Simulation summary

We ran learned potential, on a structure that it relaxed and DFT didn't on the (001) face of orthorhombic Os2W in Cmcm, #63 and found that its E_ads(N) (MLIP relaxation and energy) is -1.38 eV, its E_ads(O) (MLIP relaxation and energy) is -0.98 eV and its difference in adsorption energies E_ad(N) − E_ad(O) predicted by an ML potential on its own relaxed structures is -0.40 eV. When the (001) face of tetragonal AlCu2Ni2 in I4/mmm, #139 is calculated with RPBE, the H adsorption energy (RPBE) is 0.06 eV, the E_ads of CO (RPBE) is -0.60 eV and the relative adsorption energy E_ad(H) − E_ad(CO) at the RPBE level is 0.66 eV. When Os/Re/Rh(111) at 80 °C and 10000 Pa is calculated with RPBE, the lowest energy of exchange with the subsurface layer is 0.22 eV, the O + H reaction barrier is 1.76 eV and the activation barrier for OH + H is 0.70 eV. We ran r2SCAN on C-doped GaAs–40% AlAs (doping level 10^18.2 cm⁻³) annealed at 400 °C after growth at 500 °C in 10^−1 bar of hydrogen at anion share 0.2 and found that its log10 hole carrier concentration (cm-3) is 18.07, its acceptor level above the valence band maximum is 0.0357 eV, its decimal logarithm of the compensation charge density in cm⁻³ is 15.26 and its supersaturation of the dopant is 1.12 eV.